First-principles data

Within r²SCAN, an O atom (bonded to 2 In, 1 Ga and 1 Zn; to 2 In and 1 Ga without the defect; 3.56 Å from the defect) at interstitial H (charge -1; as a hydroxyl; nearest metals Ga at 2.4 Å, Zn at 2.6 Å, Ga at 2.6 Å, In at 2.7 Å and In at 2.9 Å) in a-InGaZnO4 (cooling rate 3 K/ps) (remark: such values missed their lab check; a learned potential made the glass; metals trap two of the electrons, and in HSE06 such forms are almost never as stable as charge +1; includes a lasting rearrangement of the glass) is found to have a nuclear quadrupole coupling constant C_Q of ¹⁷O of -1.93 MHz and an asymmetry η_Q of the quadrupole coupling tensor of 0.86.